- Zn2SiO4 in the amorphous state, reaction Zn-O + NH3 → Zn-NH2 + H-O of one molecule with one Zn-O bond, at one 3.35 Å bond picked for a low transition state, with the attacked Zn bonded to 3 O, and the leaving O to 1 Si and 2 Zn at angles of 65°, 113° and 139° to the bond, at the transition state: r²SCAN+rVV10 (remark: a learned potential made the glass; other bonds change too; the attacked bond doesn't fully break) imaginary-mode wavenumber with the rest of the host held rigid 156 cm^-1, internuclear distance r between the attacked zinc and the leaving oxygen 3.09 Å, d(Zn–N) between the attacked atom and the N from the molecule 1.95 Å, separation between the incoming molecule's N and the transferred H 1.60 Å, r(leaving O···transferred H) 1.05 Å
- fluorinated bixbyite In2O3(111), F areal density 3.4 × 10¹⁴ cm⁻², ligand transfer F* + AlCl(CH3)2 → Cl* + AlF(CH3)2, which hands Cl to a top In atom (originally bonded to 3 O and 3 F), 1.78 nm² cell: ωB97M-V//r²SCAN+rVV10 (remark: r2SCAN+rVV10 missed its lab check on barriers; a higher saddle may lie on the way; a lower path may exist; the reagent may bind far more strongly at the surface's O; the saddle may be that of another motion) ΔE‡ relative to the adsorbed state 1.30 eV
- c-Si, substitutional Pt atom next to a substitutional S atom, charge -1, spin 1/2, about Cs symmetry, nucleus: S with 2 Si at 2.20 Å and 1 Pt at 2.40 Å, part of the defect, 2.4 Å from the atom with the most spin: r²SCAN on HSE06 geometries (remark: this charge is never the stable one) ³³S nuclear quadrupole coupling constant 19.3 MHz, integrated spin magnetization in the atom's Voronoi volume 0.017 electrons
- SiO2 on Si0.5Ge0.5(001) strained to Si, Si atom (bonded to 3 O at 1.63 to 1.65 Å and 1 Si at 2.47 Å; 1.4 Å from the defect's centre; 5.9 Å into the amorphous SiO2 from the other interface) at an O vacancy (charge 0; 5.6 Å into the amorphous SiO2 from the interface) in a stack: HSE06 hybrid DFT (remark: one small model of the interface; the alloy is an ordered stand-in) ground-state IAO charge of Si 1.39 e
- the aqueous cleavage of the Ge-Si bond of GeH(SiH3)(OH)-SiH3 (a cluster model of SiGe) by water (helped by H3PO4), 3 further explicit waters, etchant at 1 mol/L, direct path with no adduct: PBE0-D3(BJ)/SMD//B3LYP-D4 (remark: this method missed its lab check) G(reactant complex) − G(separated reactants) at 25 °C 18.0 kJ/mol, relative free energy of the first TS at 25 °C (Ge–O formation, Ge–Si rupture and H transfer, separated reactants taken as zero) 161.7 kJ/mol, relative free energy of intermediate 1 from the separated reactants, bond broken and center carrying a new group, 25 °C 156.8 kJ/mol, second-intermediate free energy referenced to the free reactants (bond broken, entering group bonded to the centre, 25 °C) 159.2 kJ/mol, Gibbs free energy change from the separated reactants to the product complex at 25 °C 3.2 kJ/mol
- initially bare rutile TiO2(110), after replacing 1.7 O per nm² by S, 1.15 nm² cell: r²SCAN+rVV10 (remark: sensitive to the slab's thickness) q_Ti from Bader analysis before modification, averaged over surface Ti that will bond to 1 added S 2.33 e, mean Bader charge of surface Ti bonded to 1 added S, after modification 2.26 e, dbb(Ti–O), mean over intact back bonds, before modification, surface Ti bonded to 1 added S 1.978 Å, mean d(Ti–O) of intact back bonds, post-modification, surface Ti with 1 added S 1.944 Å
- the reaction CH3CH(CH3)O* → CH3CHCH3* + O* on N/Ti-terminated TiN(100): harmonic transition-state theory on RPBE//rev-vdW-DF2 log10 of the forward rate coefficient in s⁻¹ at 200 °C -1.4, log10 of the forward rate coefficient in s⁻¹ at 300 °C 1.4, log10 of the forward rate coefficient in s⁻¹ at 400 °C 3.4, common logarithm of the rate constant of the back reaction in s⁻¹ per site, at 300 °C and unit coverages 3.7
- amorphous gallium-zinc oxide (1:2 Ga:Zn), Zn atom (bonded to 3 O; to 4 O without the defect; 2.47 Å from the defect) at an O vacancy holding one H (charge +1; as H on metal; the missing O was bonded to 1 Ga and 3 Zn; nearest metals Zn at 1.7 Å, Zn at 2.3 Å, Zn at 2.5 Å, Zn at 2.6 Å and Ga at 3.3 Å): LAK on r²SCAN geometries (remark: such values missed their lab check; a learned potential made the glass; includes a lasting rearrangement of the glass) QCC C_Q for Zn-67 48.7 MHz
- tetragonal TiSrO3 (I4/mcm), Ni-for-Ti substitution, charge -1, spin 1/2, about C1 symmetry, nucleus: O with 1 Ti at 1.91 Å, 1 Ni at 1.94 Å and 4 Sr at 2.66 to 2.79 Å, 1.94 Å from the atom with the most spin: DD-PBE0 on HSE06 geometries (remark: some of the distortion may be the host's own) isotropic hyperfine parameter a for ¹⁷O -13.3 MHz, ¹⁷O dipolar hyperfine coupling T (A∥ = a_iso + 2T) 0.41 MHz, nuclear quadrupole coupling constant of ¹⁷O -4.77 MHz, integrated spin magnetization in the atom's Voronoi volume -0.008 electrons
- reaction of TaI5 with HBr to form TaBrI4 and HI in the gas phase: ωB97X-D3(BJ) entropy change of the reaction at 298 K and 1 bar 7.6 J/(mol K), ΔZPE_rxn -1.3 kJ/mol
- α-GaN, Ca-for-Ga substitution next to a Sn-for-Ga substitution, charge +1, spin 1/2, about C1 symmetry, nucleus: Ga with 4 N at 1.92 to 1.96 Å, 1.96 Å from the atom with the most spin: HSE06 hybrid DFT (remark: the isotropic part lacks core polarization) gallium-69 hyperfine parameter along the principal axis of weakest coupling -93.5 MHz, intermediate-magnitude principal value of the ⁶⁹Ga hyperfine tensor -96.4 MHz, principal value of A(⁶⁹Ga) with the greatest magnitude -98.5 MHz
- amorphous In-Ga-Zn oxide (In:Ga:Zn = 1:1:4), Zn atom (bonded to 4 O; 3.88 Å from the defect) at interstitial H (charge +1; as a hydroxyl; nearest metals Zn at 2.4 Å, Ga at 2.4 Å, Zn at 2.6 Å, In at 2.7 Å and Ga at 2.8 Å): r2SCAN meta-GGA (remark: such values missed their lab check; a learned potential made the glass; includes a lasting rearrangement of the glass) QCC C_Q for Zn-67 -16.8 MHz, asymmetry parameter of the nuclear quadrupole interaction 0.30
- amorphous HfO2 with 6.7 OH per nm², Cl atom (bonded to Si, and to Hf of the surface) of intact adsorbed Si2Cl6, coverage 0.84 per nm²: PBEsol ΔSCF on r²SCAN+rVV10 geometries (remark: not checked against measurements; one small patch, and a learned potential made the glass; at best metastable, as a reacted form is lower) Cl 2p3/2 binding energy minus that of Cl bonded to Si in gaseous Si2Cl6 -3.55 eV
- SrF2(111), reaction Sr* + F* + HBr(g) → SrBr* + HF(g) at a top Sr atom (originally bonded to 7 F), 1.29 nm² cell: HSE06-D3(BJ)//r²SCAN+rVV10 (remark: not checked against measurements) ΔE_rxn for the ligand-uptake step -0.50 eV
- amorphous In-Ga-Zn oxide (In:Ga:Zn = 5:1:6), O atom (bonded to 2 In and 2 Zn at 1.96 to 2.29 Å), defect-free, quenched sample 6: r2SCAN meta-GGA (remark: such values missed their lab check; a learned potential made the glass) ¹⁷O C_Q -2.31 MHz, asymmetry parameter of the nuclear quadrupole interaction 0.33
- BN (F-43m), N on B's site, net spin 1 μB at charge +1 and 0 μB at charge 0: DD-r²SCAN (+1/0) charge transition level above the VBM 3.25 eV, (+1/0) charge transition level below the CBM 3.42 eV